Calculated properties

Compound, Space group, System, Functional, Result
orthorhombic strontium copper oxide (Sr2Cu3O5), "Cmmm, No. 65", -, PBEsol, density of states N(E) averaged over approximately EF ± 0.2 eV 0.315 states/eV per atom
LuAgZn2, R-3m, on the lattice of LaAgZn2, r2SCAN+SOC, density of states N(E) averaged over approximately EF ± 0.2 eV 0.704 states/eV per atom; Fermi velocity averaged over the Fermi surface 5.771 10⁵ m/s
orthorhombic titanium telluride (Ti5Te), "Cmmm, No. 65", at 16 GPa, LDA, density of states N(E) averaged over approximately EF ± 0.2 eV 1.305 states/eV per atom
tetragonal LaIr2B2N, "I4/mmm, No. 139", +0.8% [001] uniaxial strain, LDA, density of states N(E) averaged over approximately EF ± 0.2 eV 0.199 states/eV per atom; E(ε) − E(0) 0.570 meV atom⁻¹; uniaxial stress σ (positive in tension) 1.951 GPa
hexagonal SbCu, "P6_3/mmc, No. 194", -, r2SCAN, density of states N(E) averaged over approximately EF ± 0.2 eV 0.417 states/eV per atom; Fermi velocity averaged over the Fermi surface 8.030 10⁵ m/s; polarization-averaged intraband plasma energy 7.710 eV; Drude ħω_p (ab-plane component) 7.560 eV; c-axis unscreened plasma energy 8.001 eV; direction-averaged ρλ 8.548 10⁻¹⁶ Ω m²
Sc2AgGa, Fm-3m, -, PBEsol+SOC, density of states N(E) averaged over approximately EF ± 0.2 eV 0.836 states/eV per atom; Fermi velocity averaged over the Fermi surface 2.528 10⁵ m/s
BaCuInSi2, I-4m2, -, LDA (VWN), density of states N(E) averaged over approximately EF ± 0.2 eV 0.206 states/eV per atom
tetragonal Ba-Cu-Ga-Sn compound BaCuGaSn2, "I4mm, No. 107", -, PBEsol, density of states N(E) averaged over approximately EF ± 0.2 eV 0.332 states/eV per atom; modulus of rigidity (Hill average) 34.77 GPa; E_VRH 87.00 GPa; elastic constant C11 93.92 GPa; elastic constant C12 35.45 GPa; elastic constant C13 43.13 GPa